chlorinated rutile TiO2(110), with 2.6 terminal Cl and 2.6 bridging Cl per nm², surface Ti atom (bonded to 5 O and Cl; 2.7 Å below the adsorbate-free surface's top heavy atom) beside reacted F2 (split into 2 × F (on Ti)), surface coverage 0.87 nm⁻² by r2SCAN on r2SCAN+rVV10 geometries (remark: other products may be lower; less sure, as electrons probably drifted into a level that the hole pulls down) => Bader charge of Ti with the core hole (hole charge included) 2.07 e